First-principles data

amorphous Sb55Sn7Se38 by r²SCAN+rVV10 (remark: a learned potential made the glass; this method failed its lab check; its conductivities tend to be low) → Allen-Feldman thermal conductivity at 300 K 0.184 W/(m K), thermal diffusivity at 300 K 0.139 mm²/s
amorphous (BaO)$_{0.436}$(Al$_{2}$O$_{3}$)$_{0.212}$(HfO$_{2}$)$_{0.352}$ by r²SCAN+rVV10 (remark: a learned potential made the glass; this method failed its lab check; its conductivities tend to be low) → Allen-Feldman thermal conductivity at 300 K 0.540 W/(m K), thermal diffusivity at 300 K 0.272 mm²/s
amorphous (La$_{2}$O$_{3}$)$_{0.342}$(TiO$_{2}$)$_{0.658}$ by r²SCAN+rVV10 (remark: a learned potential made the glass; this method failed its lab check; its conductivities tend to be low) → Allen-Feldman thermal conductivity at 300 K 0.796 W/(m K), thermal diffusivity at 300 K 0.346 mm²/s
amorphous (ZrO$_{2}$)$_{0.586}$(La$_{2}$O$_{3}$)$_{0.149}$(TiO$_{2}$)$_{0.138}$(SiO$_{2}$)$_{0.126}$ by r²SCAN+rVV10 (remark: a learned potential made the glass; this method failed its lab check; its conductivities tend to be low) → Allen-Feldman thermal conductivity at 300 K 0.829 W/(m K), thermal diffusivity at 300 K 0.359 mm²/s
amorphous B$_{44}$C$_{7}$N$_{41}$H$_{8}$ (at.%, ρ = 2.928 g/cm³) by r²SCAN+rVV10 (remark: a learned potential made the glass; the glass is under strong stress; this method failed its lab check; its conductivities tend to be low) → Allen-Feldman thermal conductivity at 300 K 1.95 W/(m K), thermal diffusivity at 300 K 0.827 mm²/s
amorphous (Ga$_{2}$O$_{3}$)$_{0.247}$(ZnO)$_{0.387}$(SnO$_{2}$)$_{0.28}$(Al$_{2}$O$_{3}$)$_{0.087}$ by r²SCAN+rVV10 (remark: a learned potential made the glass; this method failed its lab check; its conductivities tend to be low) → Allen-Feldman thermal conductivity at 300 K 0.793 W/(m K), thermal diffusivity at 300 K 0.313 mm²/s
amorphous As$_{30}$Te$_{25}$Se$_{45}$ by r²SCAN+rVV10 (remark: a learned potential made the glass; this method failed its lab check; its conductivities tend to be low) → Allen-Feldman thermal conductivity at 300 K 0.136 W/(m K), thermal diffusivity at 300 K 0.107 mm²/s
amorphous Sn$_{5}$Ge$_{22}$Sb$_{14}$Se$_{59}$ by r²SCAN+rVV10 (remark: a learned potential made the glass; this method failed its lab check; its conductivities tend to be low) → Allen-Feldman thermal conductivity at 300 K 0.157 W/(m K), thermal diffusivity at 300 K 0.118 mm²/s
amorphous Ge$_{19}$As$_{17}$Se$_{64}$ by r²SCAN+rVV10 (remark: a learned potential made the glass; this method failed its lab check; its conductivities tend to be low) → Allen-Feldman thermal conductivity at 300 K 0.137 W/(m K), thermal diffusivity at 300 K 0.108 mm²/s
amorphous Ge$_{49}$Sb$_{19}$Te$_{32}$ by r²SCAN+rVV10 (remark: a learned potential made the glass; this method failed its lab check; its conductivities tend to be low) → Allen-Feldman thermal conductivity at 300 K 0.181 W/(m K), thermal diffusivity at 300 K 0.134 mm²/s
amorphous (Ga$_{2}$O$_{3}$)$_{0.176}$(GeO$_{2}$)$_{0.353}$(WO$_{3}$)$_{0.235}$(ZnO)$_{0.235}$ by r²SCAN+rVV10 (remark: a learned potential made the glass; this method failed its lab check; its conductivities tend to be low) → Allen-Feldman thermal conductivity at 300 K 0.572 W/(m K), thermal diffusivity at 300 K 0.263 mm²/s
amorphous Zn42Sn27Ge18Al13 oxide by r²SCAN+rVV10 (remark: a learned potential made the glass; this method failed its lab check; its conductivities tend to be low) → Allen-Feldman thermal conductivity at 300 K 0.781 W/(m K), thermal diffusivity at 300 K 0.307 mm²/s
amorphous (SiO$_{2}$)$_{0.833}$(ZnO)$_{0.125}$(P$_{2}$O$_{5}$)$_{0.042}$ by r²SCAN+rVV10 (remark: a learned potential made the glass; the cells have voids; this method failed its lab check; its conductivities tend to be low) → Allen-Feldman thermal conductivity at 300 K 0.797 W/(m K), thermal diffusivity at 300 K 0.474 mm²/s
amorphous Ge$_{21}$As$_{46}$Se$_{33}$ by r²SCAN+rVV10 (remark: a learned potential made the glass; this method failed its lab check; its conductivities tend to be low) → Allen-Feldman thermal conductivity at 300 K 0.157 W/(m K), thermal diffusivity at 300 K 0.110 mm²/s
amorphous Ga$_{21}$Te$_{79}$ by r²SCAN+rVV10 (remark: a learned potential made the glass; this method failed its lab check; its conductivities tend to be low) → Allen-Feldman thermal conductivity at 300 K 0.125 W/(m K), thermal diffusivity at 300 K 0.108 mm²/s
amorphous (Al$_{2}$O$_{3}$)$_{0.351}$(CaO)$_{0.473}$(SiO$_{2}$)$_{0.176}$ by r²SCAN+rVV10 (remark: a learned potential made the glass; this method failed its lab check; its conductivities tend to be low) → Allen-Feldman thermal conductivity at 300 K 1.05 W/(m K), thermal diffusivity at 300 K 0.478 mm²/s
amorphous (TiO$_{2}$)$_{0.556}$(HfO$_{2}$)$_{0.333}$(La$_{2}$O$_{3}$)$_{0.111}$ by r²SCAN+rVV10 (remark: a learned potential made the glass; this method failed its lab check; its conductivities tend to be low) → Allen-Feldman thermal conductivity at 300 K 0.869 W/(m K), thermal diffusivity at 300 K 0.350 mm²/s
amorphous (ZrO$_{2}$)$_{0.588}$(HfO$_{2}$)$_{0.282}$(La$_{2}$O$_{3}$)$_{0.13}$ by r²SCAN+rVV10 (remark: a learned potential made the glass; this method failed its lab check; its conductivities tend to be low) → Allen-Feldman thermal conductivity at 300 K 0.858 W/(m K), thermal diffusivity at 300 K 0.358 mm²/s
amorphous Sb$_{41}$Te$_{31}$Se$_{28}$ by r²SCAN+rVV10 (remark: a learned potential made the glass; this method failed its lab check; its conductivities tend to be low) → Allen-Feldman thermal conductivity at 300 K 0.177 W/(m K), thermal diffusivity at 300 K 0.144 mm²/s
amorphous Hf$_{0.61}$Si$_{0.24}$Zr$_{0.15}$O$_{1.381}$N$_{0.413}$ by r²SCAN+rVV10 (remark: a learned potential made the glass; this method failed its lab check; its conductivities tend to be low) → Allen-Feldman thermal conductivity at 300 K 0.735 W/(m K), thermal diffusivity at 300 K 0.313 mm²/s
amorphous Ge$_{14}$As$_{8}$Se$_{78}$ by r²SCAN+rVV10 (remark: a learned potential made the glass; this method failed its lab check; its conductivities tend to be low) → Allen-Feldman thermal conductivity at 300 K 0.129 W/(m K), thermal diffusivity at 300 K 0.102 mm²/s
amorphous (HfO$_{2}$)$_{0.521}$(TiO$_{2}$)$_{0.245}$(ZrO$_{2}$)$_{0.17}$(Sc$_{2}$O$_{3}$)$_{0.064}$ by r²SCAN+rVV10 (remark: a learned potential made the glass; this method failed its lab check; its conductivities tend to be low) → Allen-Feldman thermal conductivity at 300 K 0.896 W/(m K), thermal diffusivity at 300 K 0.350 mm²/s
amorphous Si55Mg45 oxide by r²SCAN+rVV10 (remark: a learned potential made the glass; this method failed its lab check; its conductivities tend to be low) → Allen-Feldman thermal conductivity at 300 K 1.04 W/(m K), thermal diffusivity at 300 K 0.487 mm²/s
amorphous (SnO$_{2}$)$_{0.54}$(Ga$_{2}$O$_{3}$)$_{0.255}$(In$_{2}$O$_{3}$)$_{0.204}$ by r²SCAN+rVV10 (remark: a learned potential made the glass; this method failed its lab check; its conductivities tend to be low) → Allen-Feldman thermal conductivity at 300 K 0.800 W/(m K), thermal diffusivity at 300 K 0.319 mm²/s
amorphous Si52Al28Ge20 oxide by r²SCAN+rVV10 (remark: a learned potential made the glass; this method failed its lab check; its conductivities tend to be low) → Allen-Feldman thermal conductivity at 300 K 0.795 W/(m K), thermal diffusivity at 300 K 0.440 mm²/s
amorphous (HfO$_{2}$)$_{0.57}$(SrO)$_{0.43}$ by r²SCAN+rVV10 (remark: a learned potential made the glass; this method failed its lab check; its conductivities tend to be low) → Allen-Feldman thermal conductivity at 300 K 0.669 W/(m K), thermal diffusivity at 300 K 0.302 mm²/s
amorphous In$_{15}$Ge$_{23}$Te$_{62}$ by r²SCAN+rVV10 (remark: a learned potential made the glass; this method failed its lab check; its conductivities tend to be low) → Allen-Feldman thermal conductivity at 300 K 0.140 W/(m K), thermal diffusivity at 300 K 0.117 mm²/s
amorphous (MgO)$_{0.45}$(HfO$_{2}$)$_{0.31}$(ZrO$_{2}$)$_{0.24}$ by r²SCAN+rVV10 (remark: a learned potential made the glass; this method failed its lab check; its conductivities tend to be low) → Allen-Feldman thermal conductivity at 300 K 0.957 W/(m K), thermal diffusivity at 300 K 0.370 mm²/s
amorphous Hf65Nb35 oxide by r²SCAN+rVV10 (remark: a learned potential made the glass; this method failed its lab check; its conductivities tend to be low) → Allen-Feldman thermal conductivity at 300 K 0.839 W/(m K), thermal diffusivity at 300 K 0.338 mm²/s
melt-quenched amorphous Al₀.₅₆Zr₀.₂₆Hf₀.₁₈OxNy (N/(N+O) = 0.5) by r²SCAN+rVV10 (remark: a learned potential made the glass; this method failed its lab check; its conductivities tend to be low) → Allen-Feldman thermal conductivity at 300 K 0.927 W/(m K), thermal diffusivity at 300 K 0.392 mm²/s
amorphous Ge19Te74S7 by r²SCAN+rVV10 (remark: a learned potential made the glass; this method failed its lab check; its conductivities tend to be low) → Allen-Feldman thermal conductivity at 300 K 0.122 W/(m K), thermal diffusivity at 300 K 0.107 mm²/s
amorphous (SnO$_{2}$)$_{0.67}$(SiO$_{2}$)$_{0.25}$(WO$_{3}$)$_{0.08}$ by r²SCAN+rVV10 (remark: a learned potential made the glass; this method failed its lab check; its conductivities tend to be low) → Allen-Feldman thermal conductivity at 300 K 0.633 W/(m K), thermal diffusivity at 300 K 0.285 mm²/s